compound, space group, system, method, remark, result
4H-SiC, P63mc, "Be on Si's site next to Cl on C's site, in its lowest form at each charge", r2SCAN, not checked against measurements, "trace of the relaxation volume tensor for q = +1, EF at the VBM 7.1 Å^3; charge-state +1 relaxation volume, Fermi level pinned to the conduction band edge 7.4 Å^3; change in formation energy per unit tensile biaxial strain in the (001) plane for charge state +1 with the Fermi level at the valence band maximum -221 meV/%; rate of change of the formation energy with uniaxial-stress tensile strain along [100], q = +1, Fermi energy at the valence band edge, lowest value over orientations -93 meV/%; max ∂E_form/∂ε for [100] uniaxial stress, tension positive, maximum taken over orientations, charge state q = +1, εF = VBM -86 meV/%"
beta-Si3N4, P63/m, "Ge-C pair (Ge_Si–C_Si), minimum-energy configuration at every charge state", r2SCAN, not checked against measurements, "trace of the relaxation volume tensor for q = -1, EF at the VBM 0.3 Å^3; charge-state -1 relaxation volume, Fermi level pinned to the conduction band edge -2.0 Å^3"
cubic BN, -, "S-C pair (S_N–C_B), minimum-energy configuration at every charge state", r2SCAN, not checked against measurements, "trace of the relaxation volume tensor for q = +1, EF at the VBM 9.6 Å^3; charge-state +1 relaxation volume, Fermi level pinned to the conduction band edge 10.2 Å^3; change in formation energy per unit tensile biaxial strain in the (001) plane for charge state +1 with the Fermi level at the valence band maximum -371 meV/%; rate of change of the formation energy with uniaxial-stress tensile strain along [110], q = +1, Fermi energy at the valence band edge, lowest value over orientations -227 meV/%; max ∂E_form/∂ε for [110] uniaxial stress, tension positive, maximum taken over orientations, charge state q = +1, εF = VBM -146 meV/%"
cubic BAs, F-43m, "Ti on B's site, in its lowest form at each charge", DD-r²SCAN, not checked against measurements, "relaxation volume in charge state 0 20.9 Å^3; (dE_f/dε_∥)_min over orientations, (001) biaxial strain, tension positive, q = 0 -311 meV/%; upper bound over defect orientations of the formation energy change per unit tensile biaxial strain in the (001) plane, defect charge 0 -253 meV/%; rate of change of the formation energy with uniaxial-stress tensile strain along [110], q = 0, lowest value over orientations -153 meV/%; strain sensitivity of the defect formation energy under [110] uniaxial tensile stress, signed maximum over orientations (q = 0) -124 meV/%"
monoclinic ZrO2, P21/c, "Sr-N pair (Sr_Zr–N_O), minimum-energy configuration at every charge state", HSE06, not checked against measurements, "trace of the relaxation volume tensor for q = +2, EF at the VBM 15.6 Å^3; charge-state +2 relaxation volume, Fermi level pinned to the conduction band edge 14.4 Å^3"
α-Al2O3, R-3c, "Hf-Hf pair (Hf_Al–Hf_Al), minimum-energy configuration at every charge state", HSE06, not checked against measurements, "trace of the relaxation volume tensor for q = -1, EF at the VBM 25.4 Å^3; charge-state -1 relaxation volume, Fermi level pinned to the conduction band edge 17.2 Å^3"
quartz (SiO2), P3221, "Ga-C pair (Ga_Si–C_O), minimum-energy configuration at every charge state", DD-r²SCAN, not checked against measurements, "trace of the relaxation volume tensor for q = -1, EF at the VBM 22.3 Å^3; charge-state -1 relaxation volume, Fermi level pinned to the conduction band edge 1.6 Å^3"
rutile GeO2, -, "substitutional Cr impurity at the Ge site, minimum-energy configuration at every charge state", DD-r²SCAN, not checked against measurements, "trace of the relaxation volume tensor for q = -1, EF at the VBM 3.5 Å^3; charge-state -1 relaxation volume, Fermi level pinned to the conduction band edge -4.9 Å^3"
Al1 N1, -, "Y-Sc pair (Y_Al–Sc_Al), minimum-energy configuration at every charge state", DD-r²SCAN, not checked against measurements, "relaxation volume in charge state 0 19.3 Å^3; dE_f/dε for biaxial strain in the (001) plane, tension positive, q = 0 -523 meV/%; rate of change of the formation energy with uniaxial-stress tensile strain along [100], q = 0, lowest value over orientations -191 meV/%; strain sensitivity of the defect formation energy under [100] uniaxial tensile stress, signed maximum over orientations (q = 0) -184 meV/%"
C1 Hf1, Fm-3m, "Cl interstitial, other low-energy position, Cl in place of a host C pushed off-site, Cl neighbors Hf ×6 and C ×6, Cl offset 0.04 Å from the nearest regular C lattice site", r2SCAN, "rough, from a coarse k-mesh", relaxation volume 20.6 Å^3
As1 Ga1, -, "H-S pair (H_i–S_As), minimum-energy configuration at every charge state", DD-r²SCAN, -, "relaxation volume in charge state 0 3.2 Å^3; dE_f/dε for biaxial strain in the (001) plane, tension positive, q = 0 -17 meV/%; rate of change of the formation energy with uniaxial-stress tensile strain along [110], q = 0, lowest value over orientations -20 meV/%; strain sensitivity of the defect formation energy under [110] uniaxial tensile stress, signed maximum over orientations (q = 0) 3 meV/%"
Hf1 O4 Zr1, Pc, "H-La pair (H_i–La_Zr), atomically ordered alloy, global-minimum geometry for each charge state q", r2SCAN, not checked against measurements, "relaxation volume in charge state 0 14.4 Å^3; dE_f/dε for biaxial strain in the (001) plane, tension positive, q = 0 -271 meV/%; strain derivative of the defect formation energy under uniaxial tension along [100], charge state 0 -77 meV/%"
Si, -, "Ni-In pair (Ni_i–In_Si), minimum-energy configuration at every charge state", r2SCAN, -, "trace of the relaxation volume tensor for q = -1, EF at the VBM 14.5 Å^3; charge-state -1 relaxation volume, Fermi level pinned to the conduction band edge 17.4 Å^3; change in formation energy per unit tensile biaxial strain in the (001) plane for charge state -1 with the Fermi level at the valence band maximum -111 meV/%; rate of change of the formation energy with uniaxial-stress tensile strain along [110], q = -1, Fermi energy at the valence band edge, lowest value over orientations -58 meV/%; max ∂E_form/∂ε for [110] uniaxial stress, tension positive, maximum taken over orientations, charge state q = -1, εF = VBM -47 meV/%"
Ga1 N1, -, "Cd-B pair (Cd_Ga–B_Ga), minimum-energy configuration at every charge state", DD-r²SCAN, not checked against measurements, "relaxation volume in charge state 0 -4.0 Å^3; dE_f/dε for biaxial strain in the (001) plane, tension positive, q = 0 80 meV/%; rate of change of the formation energy with uniaxial-stress tensile strain along [100], q = 0, lowest value over orientations 9 meV/%; strain sensitivity of the defect formation energy under [100] uniaxial tensile stress, signed maximum over orientations (q = 0) 55 meV/%"
Ge, -, "N-As pair (N_Ge–As_Ge), minimum-energy configuration at every charge state", HSE06, -, "relaxation volume in charge state 0 -19.8 Å^3; dE_f/dε for biaxial strain in the (001) plane, tension positive, q = 0 117 meV/%; rate of change of the formation energy with uniaxial-stress tensile strain along [110], q = 0, lowest value over orientations -17 meV/%; strain sensitivity of the defect formation energy under [110] uniaxial tensile stress, signed maximum over orientations (q = 0) 131 meV/%"
monoclinic HfO2, P21/c, "Y-Sn pair (Y_Hf–Sn_Hf), minimum-energy configuration at every charge state", DD-r²SCAN, not checked against measurements, relaxation volume in charge state 0 9.3 Å^3
hexagonal La2O3, P-3m1, "vacancy-Hf pair (V_La–Hf_La), minimum-energy configuration at every charge state", r2SCAN, not checked against measurements, "trace of the relaxation volume tensor for q = -3, EF at the VBM 3.6 Å^3; charge-state -3 relaxation volume, Fermi level pinned to the conduction band edge 2.7 Å^3"
rhombohedral LaAlO3, -, "N-F pair (N_O–F_O), minimum-energy configuration at every charge state", HSE06, "rough, as the host's stress is far from linear; not checked against measurements", "trace of the relaxation volume tensor for q = +1, EF at the VBM 3.6 Å^3; charge-state +1 relaxation volume, Fermi level pinned to the conduction band edge 2.1 Å^3"
rock-salt TiN, Fm-3m, "Ni on Ti's site next to a vacancy of Ti, in the lowest form on its migration path", PBEsol, not checked against measurements, relaxation volume -2.5 Å^3
bixbyite Y2O3, -, "substitutional Ti impurity at the Y site, minimum-energy configuration at every charge state", HSE06, not checked against measurements, "trace of the relaxation volume tensor for q = +1, EF at the VBM -15.2 Å^3; charge-state +1 relaxation volume, Fermi level pinned to the conduction band edge -10.6 Å^3; change in formation energy per unit tensile biaxial strain in the (001) plane for charge state +1 with the Fermi level at the valence band maximum 144 meV/%; rate of change of the formation energy with uniaxial-stress tensile strain along [110], q = +1, Fermi energy at the valence band edge, lowest value over orientations 42 meV/%; max ∂E_form/∂ε for [110] uniaxial stress, tension positive, maximum taken over orientations, charge state q = +1, εF = VBM 74 meV/%"
cubic ZnS, -, "substitutional vanadium impurity at the Zn site, minimum-energy configuration at every charge state", HSE06, not checked against measurements, "trace of the relaxation volume tensor for q = +1, EF at the VBM 5.1 Å^3; charge-state +1 relaxation volume, Fermi level pinned to the conduction band edge 15.2 Å^3; change in formation energy per unit tensile biaxial strain in the (001) plane for charge state +1 with the Fermi level at the valence band maximum -20 meV/%; rate of change of formation energy with axial tensile strain, stress applied along [110] only, charge +1, electron chemical potential at the valence band maximum -10 meV/%"
O1 Zn1, -, "substitutional Rh impurity at the Zn site, minimum-energy configuration at every charge state", r2SCAN, not checked against measurements, "trace of the relaxation volume tensor for q = +2, EF at the VBM 10.7 Å^3; charge-state +2 relaxation volume, Fermi level pinned to the conduction band edge 14.0 Å^3; change in formation energy per unit tensile biaxial strain in the (001) plane for charge state +2 with the Fermi level at the valence band maximum -181 meV/%; rate of change of the formation energy with uniaxial-stress tensile strain along [100], q = +2, Fermi energy at the valence band edge, lowest value over orientations -84 meV/%; max ∂E_form/∂ε for [100] uniaxial stress, tension positive, maximum taken over orientations, charge state q = +2, εF = VBM -29 meV/%"
wurtzite BeO, -, "Ga interstitial, at the global minimum of its migration energy profile", HSE06, not checked against measurements, "trace of the relaxation volume tensor for q = +3, EF at the VBM 16.7 Å^3; charge-state +3 relaxation volume, Fermi level pinned to the conduction band edge 40.7 Å^3"
Al8 Mo3, C2/m, "off-center substitutional Cl at the Al site, Al at 4i, first-shell neighbor Al at d = 2.65 Å, monoclinic angle 101°", r2SCAN, -, "ΔV_rel, 220-site supercell 6.8 Å^3; nearest defect atom–Al distance 2.41 Å; Cl defect-atom offset from the site center, Δr 0.75 Å"
In1 P1, -, "C interstitial, at the global minimum of its migration energy profile", PBEsol, the same calculation in r2SCAN missed its lab check, relaxation volume in charge state 0 14.8 Å^3
bixbyite In2O3, -, "substitutional Ga impurity at the In site, minimum-energy configuration at every charge state", DD-r²SCAN, not checked against measurements, "relaxation volume in charge state 0 -8.3 Å^3; dE_f/dε for biaxial strain in the (001) plane, tension positive, q = 0 96 meV/%; rate of change of the formation energy with uniaxial-stress tensile strain along [110], q = 0, lowest value over orientations 24 meV/%; strain sensitivity of the defect formation energy under [110] uniaxial tensile stress, signed maximum over orientations (q = 0) 42 meV/%"
cubic ZrN, -, "vacancy-Pt pair (V_Zr–Pt_Zr), at the global minimum of its migration energy profile", r2SCAN, not checked against measurements, relaxation volume 3.0 Å^3
Al3 Li1, Pm-3m, "vacancy-C pair (V_Al–C_i), in a hole beside the vacant site", r2SCAN, -, "ΔV_rel, 216-site supercell 0.1 Å^3; nearest defect atom–Al distance 2.02 Å; C–vacancy-centre distance 2.26 Å; net atomic charge of the C defect atom from Bader analysis -3.43 e"
sinoite (Si2N2O), -, "O-B pair (O_N–B_Si), minimum-energy configuration at every charge state", HSEsol, not checked against measurements, "relaxation volume in charge state 0 -6.7 Å^3; dE_f/dε for biaxial strain in the (001) plane, tension positive, q = 0 78 meV/%; strain derivative of the defect formation energy under uniaxial tension along [100], charge state 0 41 meV/%"
zinc-blende SiGe, -, "substitutional Re impurity at the Si site, atomically ordered alloy, global-minimum geometry for each charge state q", HSE06, not checked against measurements, "trace of the relaxation volume tensor for q = +1, EF at the VBM 4.8 Å^3; charge-state +1 relaxation volume, Fermi level pinned to the conduction band edge 2.0 Å^3; change in formation energy per unit tensile biaxial strain in the (001) plane for charge state +1 with the Fermi level at the valence band maximum -33 meV/%; rate of change of formation energy with axial tensile strain, stress applied along [110] only, charge +1, electron chemical potential at the valence band maximum -16 meV/%"
zircon (ZrSiO4), -, "H-P pair (H_i–P_Si), minimum-energy configuration at every charge state", HSE06, not checked against measurements, "trace of the relaxation volume tensor for q = -2, EF at the VBM 9.0 Å^3; charge-state -2 relaxation volume, Fermi level pinned to the conduction band edge 0.2 Å^3; change in formation energy per unit tensile biaxial strain in the (001) plane for charge state -2 with the Fermi level at the valence band maximum -32 meV/%; rate of change of the formation energy with uniaxial-stress tensile strain along [100], q = -2, Fermi energy at the valence band edge, lowest value over orientations -23 meV/%; max ∂E_form/∂ε for [100] uniaxial stress, tension positive, maximum taken over orientations, charge state q = -2, εF = VBM -7 meV/%"